Relaxed structures from a DFT study of the aqueous half-reaction [TiCl(OH)3(H2O)2] + H⁺ + e⁻ ⇌ [TiCl(OH)2(H2O)3]

They can include metastable forms and fragments. Learned potentials proposed many of the starting structures.

A dissolved species (1 Cl, 6 H, 4 O and 1 Ti atoms, doublet), relaxed in B3LYP-D4 in a continuum of water:
12
pbc="F F F"
Ti -0.099 -0.123 0.08
Cl -1.286 -0.126 2.164
O 1.638 -0.855 0.08
O -0.895 -2.072 -0.343
O 0.63 1.842 0.563
O -1.011 0.584 -1.416
H -0.909 -2.421 -1.25
H 1.353 2.234 0.046
H 2.422 -0.29 0.15
H -0.923 1.521 -1.645
H -1.713 -2.377 0.083
H 0.793 2.083 1.49

A dissolved species (1 Cl, 8 H, 5 O and 1 Ti atoms, doublet), relaxed in B3LYP-D4 in a continuum of water:
15
pbc="F F F"
Ti -0.441 -0.033 -0.23
Cl -0.982 -1.756 1.544
O 0.907 -1.432 -1.187
O 0.356 1.433 -1.219
O -1.45 1.49 0.943
O 1.27 0.271 1.25
O -1.943 -0.5 -1.253
H -1.182 2.414 0.811
H -2.523 -1.231 -0.998
H 1.07 1.226 -1.84
H 1.314 -2.136 -0.657
H 2.14 0.471 0.868
H 1.605 -1.093 -1.772
H -1.542 1.367 1.901
H 1.401 -0.492 1.837

A dissolved species (1 Cl, 8 H, 5 O and 1 Ti atoms, doublet), relaxed in B3LYP-D4 in a continuum of water:
15
pbc="F F F"
Ti -0.403 0.13 0.281
Cl -2.235 0.184 1.889
O 0.339 1.858 0.546
O -1.807 0.822 -1.228
O -0.551 -1.746 -0.152
O 1.14 -0.55 1.82
O 1.139 -0.027 -1.433
H 1.253 2.159 0.638
H -2.752 0.653 -1.078
H -1.632 0.582 -2.153
H -1.292 -2.243 0.223
H 1.906 0.04 1.904
H 1.507 -1.427 1.627
H 1.446 -0.936 -1.58
H 1.942 0.501 -1.303

A dissolved species (1 Cl, 8 H, 5 O and 1 Ti atoms, doublet), relaxed in B3LYP-D4 in a continuum of water:
15
pbc="F F F"
Ti -0.452 0.27 0.036
Cl -1.2 -0.175 -2.335
O 1.285 -1.098 -0.77
O -1.949 1.316 0.455
O 0.789 1.904 -0.674
O 0.631 0.328 1.644
O -1.303 -1.624 0.65
H -2.037 1.741 1.321
H 2.176 -0.823 -0.5
H -0.925 -2.079 1.421
H 1.038 1.942 -1.611
H 0.523 -0.386 2.292
H -1.464 -2.309 -0.018
H 1.591 2.116 -0.169
H 1.297 -1.124 -1.741

A dissolved species with 12 outer waters (1 Cl, 32 H, 17 O and 1 Ti atoms, doublet), relaxed in B3LYP-D4 in a continuum of water:
51
pbc="F F F"
Ti -1.142 0.03 -0.588
Cl -2.141 -2.265 0.858
O 0.256 -1.361 -1.586
O -0.141 1.562 -1.334
O -2.307 1.343 0.633
O 0.254 -0.012 1.04
O -2.503 -0.297 -1.806
H -2.25 2.321 0.468
H -2.935 -1.157 -1.983
H 0.643 1.329 -1.86
H 0.587 -2.064 -0.973
H 1.227 0.024 0.828
H 1.062 -0.895 -1.939
H -2.28 1.226 1.62
H 0.128 -0.46 1.906
O -2.24 1.027 3.32
H -1.621 0.281 3.482
H -1.831 1.794 3.75
O -0.967 -3.017 -3.474
H -0.487 -2.418 -2.856
H -0.438 -3.828 -3.498
O -2.021 4.014 0.169
H -1.985 3.941 -0.815
H -1.079 3.98 0.431
O -0.589 -1.203 3.338
H -1.136 -1.821 2.808
H -0.125 -1.74 3.999
O 0.678 3.13 0.692
H 0.387 2.623 1.466
H 0.423 2.542 -0.077
O 2.357 0.151 -2.24
H 3.076 -0.155 -2.813
H 2.708 0.129 -1.314
O -1.709 3.377 -2.503
H -1.159 3.991 -3.012
H -1.078 2.685 -2.151
O 3.051 -2.297 1.723
H 2.269 -2.686 1.268
H 3.775 -2.92 1.558
O 3.391 2.671 1.104
H 2.444 2.916 0.961
H 3.581 2.928 2.019
O 2.844 0.088 0.409
H 3.204 0.916 0.806
H 3.149 -0.695 0.926
O -3.349 -3.045 -2.05
H -2.522 -3.159 -2.575
H -3.044 -3.042 -1.122
O 0.82 -3.229 0.31
H -0.095 -3.1 0.65
H 0.859 -4.155 0.024

A dissolved species with 12 outer waters (1 Cl, 32 H, 17 O and 1 Ti atoms, doublet), relaxed in B3LYP-D4 in a continuum of water:
51
pbc="F F F"
Ti -1.364 -0.225 0.581
Cl -2.084 -1.842 2.429
O 0.067 -1.599 -0.122
O -0.367 1.293 -0.187
O -2.704 1.246 1.417
O 0.274 0.21 2.341
O -2.608 -0.766 -0.728
H -2.35 2.163 1.316
H -3.505 -0.4 -0.766
H 0.57 1.14 -0.376
H 0.397 -2.288 0.519
H 1.164 0.289 1.908
H 0.846 -1.275 -0.644
H -2.89 1.144 2.387
H 0.333 -0.562 2.926
O -1.116 3.487 1.194
H -0.817 3.319 2.111
H -0.675 2.777 0.658
O 0.834 0.428 -3.584
H 0.117 1.046 -3.295
H 0.365 -0.376 -3.925
O 0.761 -3.336 1.792
H 1.54 -2.885 2.205
H -0.011 -3.069 2.325
O 3.002 -2.019 2.671
H 2.97 -1.189 2.142
H 2.981 -1.728 3.596
O -2.856 0.884 4.105
H -2.032 1.413 4.209
H -2.549 -0.036 3.994
O -1.171 2.034 -2.617
H -0.931 1.811 -1.673
H -0.996 2.983 -2.707
O -0.457 -1.803 -4.483
H -1.062 -2.147 -3.775
H 0.168 -2.524 -4.653
O 2.68 0.257 1.103
H 3.269 1.024 1.157
H 2.571 0.056 0.142
O -0.52 2.392 3.784
H -0.113 1.624 3.314
H 0.124 2.661 4.456
O 2.156 -0.559 -1.469
H 2.802 -1.186 -1.83
H 1.708 -0.142 -2.258
O -2.189 -2.683 -2.567
H -2.343 -1.985 -1.875
H -1.824 -3.439 -2.083
O 2.549 1.512 -5.445
H 1.936 1.132 -4.771
H 3.35 1.736 -4.949
